compound; system; functional; remark; core-level O 1s binding-energy shift (relative to its element's mean in the defect-free film) [eV]
InGaZnO4 with an amorphous structure; "O atom (neighbours Ga at 1.94 Å (which has 3 O), Zn at 1.94 Å (5 O), In at 2.18 Å (6 O), In at 2.20 Å (6 O); 3.75 Å from the defect) at an O vacancy holding one H (charge -1; as H on metal; the missing O was bonded to 1 In, 2 Ga and 1 Zn; nearest metals Ga at 2.0 Å, Zn at 2.0 Å, Ga at 2.2 Å, In at 2.4 Å and Zn at 3.3 Å)"; r2SCAN ΔSCF; "not checked against measurements; a learned potential made the glass; it may ionize in a larger cell; metals trap two of the electrons, and in HSE06 such forms are almost never as stable as charge +1; without the cell's charged background, about 0.2 eV higher per unit of positive charge"; -0.35